Calculated properties

HSE06 gives sulfur-site oxygen (O$_\text{S}$) in 4H-SnS$_2$ (2b site (1/3, 2/3, 0.38)) a (+2/0) defect level above the top of the valence band of 0.15 eV and a (+2/0) defect level below the bottom of the conduction band of 2.01 eV.
DD-RSH-CAM predicts that O vacancy in SrBi2Ta2O9 [Aea2] (site 4a at 0 0 0.49) (remark: further charges may be stable; By its imaginary polar vibration the perfect crystal would distort at 0 K, and these numbers are for the undistorted form) has a (+2/+1) defect level above the top of the valence band of 4.55 eV, a (+2/+1) defect level below the bottom of the conduction band of 0.00 eV, a (+1/0) defect level above the top of the valence band of 4.55 eV and a (+1/0) defect level below the bottom of the conduction band of 0.00 eV.
HSE06 predicts that copper-site magnesium (Mg$_\text{Cu}$) in Y$_3$CuSiS$_7$ [P6$_3$, #173] (remark: further charges may be stable) has a (+1/0) defect level above the top of the valence band of 2.71 eV and a (+1/0) defect level below the bottom of the conduction band of 0.04 eV.
r2SCAN+rVV10 with HSE06 band edges predicts that a tellurium antisite on the zinc site (Te$_\text{Zn}$) in CdZnTe$_2$ [I$\bar{4}$2d, #122] has a (+2/+1) defect level above the top of the valence band of 0.14 eV, a (+2/+1) defect level below the bottom of the conduction band of 1.74 eV, a (+1/0) defect level above the top of the valence band of 0.50 eV, a (+1/0) defect level below the bottom of the conduction band of 1.38 eV, a (0/-1) defect level above the top of the valence band of 1.34 eV and a (0/-1) defect level below the bottom of the conduction band of 0.54 eV.
r2SCAN gives a complex of an oxygen vacancy and oxygen-site nitrogen (V$_\text{O}$–N$_\text{O}$) in α-quartz GeO$_2$ (remark: N_O–v_O(0) has rearranged away from the named sites; N_O–v_O(-1) has rearranged away from the named sites) a (0/-1) defect level above the top of the valence band of 3.17 eV.
HSE06 gives aluminum-site silicon (Si$_\text{Al}$) in alpha-Al$_2$O$_3$ a (+1/-1) defect level above the top of the valence band of 7.04 eV and a (+1/-1) defect level below the bottom of the conduction band of 1.06 eV.
DD-RSH-CAM gives a Ni-for-Pt substitution (NiPt) in cubic rubidium platinum chloride Rb2PtCl6 [Fm-3m, No. 225] (remark: further charges may be stable) a (0/-1) defect level above the top of the valence band of 1.13 eV, a (0/-1) defect level below the bottom of the conduction band of 3.75 eV, a (-1/-2) defect level above the top of the valence band of 2.95 eV and a (-1/-2) defect level below the bottom of the conduction band of 1.93 eV.
r2SCAN with HSE06 band edges predicts that a fluorine vacancy (V$_\text{F}$) in ThNF [R$\bar{3}$m, #166] has a (+1/0) defect level above the top of the valence band of 2.01 eV, a (+1/0) defect level below the bottom of the conduction band of 1.27 eV, a (0/-1) defect level above the top of the valence band of 2.88 eV and a (0/-1) defect level below the bottom of the conduction band of 0.41 eV.
HSE06 gives silicon at an interstitial site (Si$_\text{i}$) in o-HfO$_2$ [Pca2$_1$, #29] a (-2/-4) defect level above the top of the valence band of 5.14 eV and a (-2/-4) defect level below the bottom of the conduction band of 0.95 eV.
r2SCAN with HSE06 band edges predicts that Tb on Ca's site in scheelite-type CaMoO4 [I41/a] (remark: further charges may be stable; 4f levels left out) has a (+1/0) defect level above the top of the valence band of 3.77 eV and a (+1/0) defect level below the bottom of the conduction band of 1.11 eV.
HSE06 gives Br on N's site in beta-Si3N4 [P63/m] (site 2c at 1/3 2/3 0.25) (remark: further charges may be stable) a (+2/+1) defect level above the top of the valence band of 2.44 eV, a (+2/+1) defect level below the bottom of the conduction band of 3.33 eV and a (+1/0) defect level below the bottom of the conduction band of 2.71 eV.
DD-RSH-CAM gives hydrogen at an interstitial site (H$_\text{i}$) in chalcopyrite MgGeAs$_2$ a (+1/-1) defect level above the top of the valence band of 1.24 eV and a (+1/-1) defect level below the bottom of the conduction band of 0.48 eV.
HSE06 gives molybdenum at an interstitial site (Mo$_\text{i}$) in B-Ta$_2$O$_5$ a (+1/0) defect level above the top of the valence band of 3.70 eV and a (+1/0) defect level below the bottom of the conduction band of 1.00 eV.
HSE06 predicts that Cu vacancy in Cu2HgSnS4 [I-42m] has a (0/-1) defect level above the top of the valence band of 0.03 eV and a (0/-1) defect level below the bottom of the conduction band of 0.66 eV.
r2SCAN with HSE06 band edges gives interstitial Al in Al2Mo3O12 [Pbcn] (remark: further charges may be stable) a (+3/+2) defect level above the top of the valence band of 1.94 eV, a (+3/+2) defect level below the bottom of the conduction band of 3.35 eV, a (+2/0) defect level above the top of the valence band of 3.84 eV and a (+2/0) defect level below the bottom of the conduction band of 1.45 eV.
r2SCAN with HSE06 band edges gives Nd vacancy in NdEr3S6 [P21/m] (remark: further charges may be stable; 4f levels left out) a (+1/-1) defect level above the top of the valence band of 0.61 eV, a (+1/-1) defect level below the bottom of the conduction band of 1.19 eV, a (-1/-3) defect level above the top of the valence band of 0.95 eV and a (-1/-3) defect level below the bottom of the conduction band of 0.85 eV.
r2SCAN with HSE06 band edges gives interstitial H in GaAlO3 [R32] a (+1/-1) defect level above the top of the valence band of 5.12 eV and a (+1/-1) defect level below the bottom of the conduction band of 0.91 eV.
DD-RSH-CAM predicts that a nitrogen vacancy (V$_\text{N}$) in wurtzite BN (remark: further charges may be stable) has a (+3/+2) defect level above the top of the valence band of 0.88 eV, a (+3/+2) defect level below the bottom of the conduction band of 6.49 eV, a (+2/+1) defect level above the top of the valence band of 1.03 eV, a (+2/+1) defect level below the bottom of the conduction band of 6.35 eV, a (+1/-3) defect level above the top of the valence band of 4.77 eV and a (+1/-3) defect level below the bottom of the conduction band of 2.60 eV.
HSE06 predicts that Ta on Lu's site in M-type LuTaO4 [C2/c] has a (+2/+1) defect level above the top of the valence band of 3.91 eV and a (+2/+1) defect level below the bottom of the conduction band of 1.81 eV.
r2SCAN with HSE06 band edges gives oxygen-site chlorine (Cl$_\text{O}$) in In$_2$Ti$_2$O$_7$ [C2/m, #12] (8j, frac. coords. 0.23 0.17 0.21) (remark: further charges may be stable) a (+1/0) defect level above the top of the valence band of 3.79 eV and a (+1/0) defect level below the bottom of the conduction band of 1.08 eV.
HSE06 gives a sulfur antisite on the tungsten site (S$_\text{W}$) in WSeS [P$\bar{6}$m2, #187] (1d position, fractional coordinates 1/3, 2/3, 0.5) a (+1/0) defect level above the top of the valence band of 0.24 eV, a (+1/0) defect level below the bottom of the conduction band of 0.93 eV, a (0/-1) defect level above the top of the valence band of 1.09 eV and a (0/-1) defect level below the bottom of the conduction band of 0.09 eV.
HSE06 predicts that titanium-site vanadium in TiGe$_2$O$_6$ [C2/c, #15] (remark: further charges may be stable) has a (+1/0) defect level above the top of the valence band of 2.16 eV, a (+1/0) defect level below the bottom of the conduction band of 2.96 eV, a (0/-1) defect level above the top of the valence band of 3.28 eV and a (0/-1) defect level below the bottom of the conduction band of 1.84 eV.
HSE06 gives interstitial scandium (Sc$_\text{i}$) in ScWN$_3$ [P2$_1$/m, #11] (remark: further charges may be stable) a (+3/+2) defect level above the top of the valence band of 1.74 eV, a (+3/+2) defect level below the bottom of the conduction band of 0.85 eV, a (+2/+1) defect level above the top of the valence band of 2.03 eV and a (+2/+1) defect level below the bottom of the conduction band of 0.56 eV.
r2SCAN with HSE06 band edges gives Sn on In's site in Sr2In2O5 [C2/m] a (+1/0) defect level above the top of the valence band of 3.01 eV and a (+1/0) defect level below the bottom of the conduction band of 0.02 eV.
r2SCAN with HSE06 band edges predicts that hydrogen at an interstitial site (H$_\text{i}$) in BaWTeO$_5$F$_2$ [P2$_1$/c, #14] has a (+1/0) defect level above the top of the valence band of 3.57 eV, a (+1/0) defect level below the bottom of the conduction band of 0.96 eV, a (0/-1) defect level above the top of the valence band of 3.82 eV and a (0/-1) defect level below the bottom of the conduction band of 0.71 eV.
HSE06 gives oxygen-site silicon (Si$_\text{O}$) in tetragonal ZrO$_2$ (remark: further charges may be stable) a (+4/-2) defect level above the top of the valence band of 4.57 eV and a (+4/-2) defect level below the bottom of the conduction band of 1.15 eV.
r2SCAN with HSE06 band edges predicts that oxygen-site fluorine (F$_\text{O}$) in SrSeO$_4$ [P2$_1$/c, #14] (Wyck. 4e, frac. coords [0.33, 0.61, 0.02]) has a (0/-1) defect level above the top of the valence band of 3.36 eV and a (0/-1) defect level below the bottom of the conduction band of 2.61 eV.
DD-RSH-CAM gives a vanadium antisite on the bismuth site in orthorhombic BiVO$_4$ a (+2/+1) defect level above the top of the valence band of 0.58 eV, a (+2/+1) defect level below the bottom of the conduction band of 3.93 eV, a (+1/0) defect level above the top of the valence band of 1.92 eV, a (+1/0) defect level below the bottom of the conduction band of 2.58 eV, a (0/-1) defect level above the top of the valence band of 3.62 eV and a (0/-1) defect level below the bottom of the conduction band of 0.89 eV.
HSE06 predicts that tantalum-site titanium (Ti$_\text{Ta}$) in lithiowodginite (LiTa$_3$O$_8$) (8f site at (0.24, 0.09, 0.75)) (remark: further charges may be stable) has a (+3/+1) defect level above the top of the valence band of 0.89 eV, a (+3/+1) defect level below the bottom of the conduction band of 4.09 eV, a (+1/-1) defect level above the top of the valence band of 1.31 eV, a (+1/-1) defect level below the bottom of the conduction band of 3.67 eV, a (-1/-2) defect level above the top of the valence band of 4.57 eV and a (-1/-2) defect level below the bottom of the conduction band of 0.41 eV.
DD-RSH-CAM predicts that zirconium-site arsenic (As$_\text{Zr}$) in HfZrO$_4$ [Cmmm, #65] has a (+1/-1) defect level above the top of the valence band of 3.42 eV and a (+1/-1) defect level below the bottom of the conduction band of 3.02 eV.
HSE06 predicts that selenium-site chlorine (Cl$_\text{Se}$) in ternary skutterudite Rh$_2$Ge$_3$Se$_3$ (18f site at (0.02, 0.19, 0.33)) has a (+1/0) defect level above the top of the valence band of 0.93 eV and a (+1/0) defect level below the bottom of the conduction band of 0.04 eV.
r2SCAN+rVV10 with HSE06 band edges gives tungsten-site terbium (Tb$_\text{W}$) in WOBr$_4$ [I4, #79] (remark: further charges may be stable; 4f levels left out) a (0/-1) defect level above the top of the valence band of 0.22 eV, a (0/-1) defect level below the bottom of the conduction band of 1.58 eV, a (-1/-2) defect level above the top of the valence band of 1.43 eV, a (-1/-2) defect level below the bottom of the conduction band of 0.37 eV, a (-2/-3) defect level above the top of the valence band of 1.75 eV and a (-2/-3) defect level below the bottom of the conduction band of 0.05 eV.